Computed values

| Compound | Case | Functional | Remark | Result |
|---|---|---|---|---|
| Al–N bond cleavage in Al(OH)2(H2O)-NH2 (a cluster model of AlN) by H3PO4 in aqueous solution | microsolvated by 3 extra waters, 1 mol/L etchant, metal binds the entering ligand first | ωB97M-V/SMD//B3LYP-D4 | this method missed its lab check; the change with temperature is unreliable; the metal has fewer neighbors than in many solids, so may react far more easily than its film; the metal may hold too few waters; ωB97M-V's barriers on metals are below measured ones | Gibbs energy barrier at 80 °C (largest rise from the reactants or any minimum reached first) 42.6 kJ/mol; log10 of the Eyring rate per bond in s⁻¹ (80 °C, 1 mol/L of etchant) 6.6; Gibbs energy barrier at 160 °C (largest rise from the reactants or any minimum reached first) 46.9 kJ/mol; log10 of the Eyring rate per bond in s⁻¹ (160 °C, 1 mol/L of etchant) 7.3 |
| aqueous hydrolysis of the silicon model compound SiF3-SiH(SiH3)2 at the Si-Si bond | microsolvated by 3 additional waters, in pure water, associative channel | ωB97M-V/SMD//B3LYP-D4 | this method missed its lab check; the change with temperature is unreliable | Gibbs energy barrier at 80 °C (largest rise from the reactants or any minimum reached first) 84.7 kJ/mol; log10 of the Eyring rate per bond in s⁻¹ (80 °C, in pure water) 0.3; Gibbs energy barrier at 160 °C (largest rise from the reactants or any minimum reached first) 98.0 kJ/mol; log10 of the Eyring rate per bond in s⁻¹ (160 °C, in pure water) 1.1 |
| aqueous cleavage of the Si-Si bond of SiH(OSiH3)2-SiH3 (a cluster model of silicon's native oxide) by water (helped by NH3) | 3 extra explicit H2O, [etchant] = 1 M, associative pathway | ωB97M-V/SMD//B3LYP-D4 | this method missed its lab check; the change with temperature is unreliable | Gibbs energy barrier at 80 °C (largest rise from the reactants or any minimum reached first) 63.1 kJ/mol; log10 of the Eyring rate per bond in s⁻¹ (80 °C, 1 mol/L of etchant) 3.5 |
| Si–O bond cleavage in SiF3-OSi(OH)3 (a cluster model of SiO2) by H3PO4 in aqueous solution | 2 extra explicit H2O, [etchant] = 1 M, associative pathway | ωB97M-V/SMD//B3LYP-D4 | this method missed its lab check; the change with temperature is unreliable; a lower path may exist | Gibbs energy barrier at 80 °C (largest rise from the reactants or any minimum reached first) 59.2 kJ/mol; log10 of the Eyring rate per bond in s⁻¹ (80 °C, 1 mol/L of etchant) 4.1; Gibbs energy barrier at 160 °C (largest rise from the reactants or any minimum reached first) 77.4 kJ/mol; log10 of the Eyring rate per bond in s⁻¹ (160 °C, 1 mol/L of etchant) 3.6 |
| breaking of the In-O bond in a cluster model of In2O3, InCl2(H2O)-OIn(OH)2(H2O), on reaction with OH⁻ in the aqueous phase | 1 M etchant, +3 explicit H2O, hydrolytic cleavage | ωB97M-V/SMD//B3LYP-D4 | this method missed its lab check; the change with temperature is unreliable; the metal has fewer neighbors than in many solids, so may react far more easily than its film; the metal may hold too few waters; ωB97M-V's barriers on metals are below measured ones; forms with a further bridge, which can be much lower, were left out | Gibbs energy barrier at 80 °C (largest rise from the reactants or any minimum reached first) 28.9 kJ/mol; log10 of the Eyring rate per bond in s⁻¹ (80 °C, 1 mol/L of etchant) 8.6 |
| cleavage of Si(C(CH3)3)(OH)2-OSiH3 at its Si-O bond by H3PO4 in water, as a cluster model for a low-k film or a silane monolayer | 3 extra explicit H2O, [etchant] = 1 M, associative pathway | ωB97M-V/SMD//B3LYP-D4 | this method missed its lab check; the change with temperature is unreliable | Gibbs energy barrier at 80 °C (largest rise from the reactants or any minimum reached first) 113.1 kJ/mol; log10 of the Eyring rate per bond in s⁻¹ (80 °C, 1 mol/L of etchant) -3.9; Gibbs energy barrier at 160 °C (largest rise from the reactants or any minimum reached first) 131.1 kJ/mol; log10 of the Eyring rate per bond in s⁻¹ (160 °C, 1 mol/L of etchant) -2.9 |
| Ge–Sn bond oxidation in GeH2(OH)-SnH3 (GeSn cluster model) by aqueous H2O2 | microsolvated by 3 additional H2O, c(etchant) = 1 mol/L, oxidation in multiple steps | ωB97M-V/SMD//B3LYP-D4 | this method missed its lab check; the change with temperature is unreliable | Gibbs energy barrier at 80 °C (largest rise from the reactants or any minimum reached first) 136.8 kJ/mol; log10 of the Eyring rate per bond in s⁻¹ (80 °C, 1 mol/L of etchant) -7.4 |
| acidic Si–O hydrolysis (cluster: Si(OH)2F-OSi(OH)3, model for: SiO2, etchant: aq. H3O⁺) | 4 extra explicit H2O, [etchant] = 1 M, associative pathway | ωB97M-V/SMD//B3LYP-D4 | this method missed its lab check; the change with temperature is unreliable; probably too high, as the hydronium must stay beside the bond | Gibbs energy barrier at 80 °C (largest rise from the reactants or any minimum reached first) 81.9 kJ/mol; log10 of the Eyring rate per bond in s⁻¹ (80 °C, 1 mol/L of etchant) 0.7; Gibbs energy barrier at 160 °C (largest rise from the reactants or any minimum reached first) 102.0 kJ/mol; log10 of the Eyring rate per bond in s⁻¹ (160 °C, 1 mol/L of etchant) 0.7 |